orthorhombic Mn3Zn11 (Immm), -3% biaxial strain in the (001) plane, other dimensions held; DFT-PBEsol; density of states within about 0.4 eV of the Fermi level 0.508 states/eV per atom; spin polarisation near the Fermi level -22.70 %; largest spin moment on one atom 3.066 μB; energy relative to the unstrained cell 19.53 meV/atom; mean in-plane stress, positive in tension -8.195 GPa
In2B2Al3As7 (R3m); MVS (remark: doubtful: so small a gap may close between the k-points); onset of strong absorption (10 per μm) 2.677 eV; reflectance at 589 nm 28.44 %; refractive index at 589 nm 3.272; extinction coefficient at 589 nm 0.200; refractive index at 193 nm 1.754; extinction coefficient at 193 nm 2.785